the 180° domain wall on (110) in polar orthorhombic (Pca21) Hf0.5Zr0.5O2, with the tetragonal pattern reversed and the polar layers shifted by half a cell, cations ordered in planes that alternate along c / PBEsol (remark: not checked against measurements) / domain wall formation energy (DWE): 711.6 mJ/m² / barrier for the whole wall to move one step, with oxygen staying in its cation tetrahedron: 143.5 mJ/m² / change of P across the DW, with O remaining inside its cation tetrahedron: 108.8 μC cm⁻²
gas-phase dissociation SiMe2(iPr)⁻ → SiMe2 + iPr⁻ / ωB97M-V//ωB97X-D3(BJ) (remark: not checked against measurements) / D(0 K): 3.57 eV
w-ZnO:Mg with Mg at 33.3% of cation sites, stress-free, Zn32Mg16O48 SQS supercell, one configuration / r2SCAN+rVV10 (remark: not checked against measurements) / unit-cell dimension a: 3.239 Å / c: 5.157 Å
formation of acac_ads and H_ads from Hacac_ads on the Ru(10-11) slab, Hacac: acetylacetone (enol), acac: acetylacetonate / r2SCAN+rVV10//rev-vdW-DF2 (remark: the same calculation in rev-vdW-DF2 missed its lab check) / activation energy (Ea) relative to the adsorbed reactant state: 0.57 eV / ETS − E(gas-phase reactant): -1.96 eV
reaction H2O2 + SiH(GeH3)(SiH3)2 → H2O + SiH(SiH3)2(OGeH3) in aqueous solution, 1 M undissociated species in pure water, implicit solvent only / PBE0-D3(BJ)/SMD//B3LYP-D4 (remark: checked against only a few measurements) / G(products) − G(reactants) at 25 °C: -382.7 kJ/mol
diamond cubic Si, Cu substitutional (CuSi), charge 0, spin 1/2, about Cs symmetry, nucleus: Cu with 4 Si at 2.28 to 2.37 Å, part of the defect, 2.37 Å from the atom with the most spin / PBEsol on HSE06 geometries (remark: not the lowest state that a search found; not HSE06's ground state; a mean over unlike nuclei or directions; may be spin-contaminated; sensitive to the k-mesh) / spin-up minus spin-down electron count in the atom's Voronoi cell: 0.142 electrons
amorphous In2O3, O atom (neighbours In at 2.04 Å (which has 5 O), In at 2.07 Å (5 O), In at 2.16 Å (5 O); 2.89 Å from the defect) at an O vacancy (charge 0; the missing O was bonded to 4 In; nearest metals In at 1.6 Å, In at 2.1 Å, In at 2.1 Å and In at 2.7 Å) / LAK ΔSCF on r2SCAN geometries (remark: not checked against measurements; a learned potential made the glass; it may ionize in a larger cell) / XPS chemical shift ΔEb of the O 1s level relative to its mean in the defect-free film: 0.26 eV
gas-phase dissociation Ru(iPrCp)2 → Ru(iPrCp) + iPrCp / ωB97M-V//ωB97X-D3(BJ) (remark: not checked against measurements) / D_0: 5.97 eV
wurtzite GaN in P6_3mc, Na at the Ga position (NaGa), charge -1, spin 1/2, about Cs symmetry, nucleus: Ga with 4 N at 1.93 to 1.94 Å, 1.94 Å from the atom with the most spin, mean of 2 alike / r2SCAN on HSE06 geometries (remark: the isotropic part lacks core polarization; in a test radical the isotropic part was over 25% off the all-electron value) / Fermi contact term for ⁶⁹Ga: -95.3 MHz / Ga-69 dipolar hyperfine constant A_dip (A∥ = A_iso + 2A_dip): 1.27 MHz
Sc-substituted polar orthorhombic HfO2 with Sc on 18.8% of cation sites and 4.69% of the O sites vacant to compensate it, fully relaxed (zero stress), one Hf26Sc6O61 SQS realization, single ferroelectric domain, Voigt axes 1 ∥ long lattice vector and 3 ∥ P counted from fluorite / LDA (remark: not checked against measurements; the polar phase is strongly distorted; a more distorted form of the stress-free polar phase is lower) / elastic tensor component C11: 296 GPa / elastic tensor component C22: 417 GPa / elastic tensor component C33: 424 GPa / elastic tensor component C23: 134 GPa / elastic tensor component C13: 92 GPa / elastic tensor component C12: 124 GPa
gas-phase DEA pathway from InH(NH3) to H plus an In(NH3)⁻ ion consisting of weakly bound subunits / CCSD(T)//ωB97X-D3(BJ) (remark: not checked against measurements) / 0 K thermochemical threshold energy: 2.37 eV
BaAlGeF in P4/nmm, r2SCAN structure / r2SCAN+SOC + Boltzmann transport with a constant mean free path (remark: not checked against measurements) / transverse Lorentz-force magnetoresistance Δρ/ρ (mean over three axes, B × MFP = 100 T nm): 7.2 % / transverse Lorentz-force magnetoresistance Δρ/ρ (mean over three axes, B × MFP = 1000 T nm): 200 % / orbital magnetoresistance with field parallel to current (average of three axes, B times mean free path = 100 T nm): 4.8 % / orbital magnetoresistance with field parallel to current (average of three axes, B times mean free path = 1000 T nm): 36 %